Within rev-vdW-DF2, Sn3Si (space group I-42d) (remark: doubtful: it includes the strain energy of another functional's geometry) is found to have a heat of formation of 0.14 eV per atom.